Computed values

| Compound | Space group | Method | Result |
|---|---|---|---|
| AgPd$_7$P$_2$ | I4/mmm, No. 139 | r2SCAN | permittivity at 633 nm (ε1) -3.4; permittivity at 633 nm (ε2) 15 |
| Sc2Rh5B2P | P4/mbm | r2SCAN | quadrupole coupling size (B) 0.515 MHz; highest NQR line (B) 0.258 MHz |